formula & case & method & remark & segregation energy at the most favorable segregation site, referenced to the lowest-energy bulk Mo site (negative means segregation is favorable) [eV] \\
\hline
C-decorated Σ17 [001](530) symmetric tilt GB of bcc-Mo & 1.15 solute atoms per nm² & DFT-PBEsol & the same calculation in r2SCAN missed its lab check & -2.22 \\